Simulation summary

r2SCAN+DMFT at 600 K with a fixed double counting predicts that D03 trimanganese silicide (double counting: fixed, kelvin: 600, wavelength: 532) has a reflectance at 532 nm by DMFT of 63 %, an absorption coefficient at 532 nm by DMFT of 96.8 per μm, a weight of the conductivity under 0.5 eV by DMFT, as a share of the bands' of 65 %, a solar absorptance of a metal's flat surface by DMFT of 36 % and a daylight transmittance of a metal's 10 nm film by DMFT of 15 %.